Simulation summary

compound & method & remark & result \\
\hline
isolated Mo atom on defective free-standing ML 1T-PtS2 (one V_S, upper S sublayer) & r2SCAN+rVV10 & this method missed its lab check & energy relative to the free atom (at the transition state for passing through) -2.01 eV; energy relative to bulk Mo (at the transition state for passing through) 3.98 eV; energy relative to an adatom on the pristine sheet (at the transition state for passing through) -0.09 eV \\
isolated Cr atom on defective free-standing ML 1T-TiS2 (one V_S, upper S sublayer) & r2SCAN+rVV10 & this method missed its lab check & energy relative to the free atom (at the transition state for passing through) -1.08 eV; energy relative to bulk Cr (at the transition state for passing through) 2.67 eV; energy relative to an adatom on the pristine sheet (at the transition state for passing through) 2.19 eV \\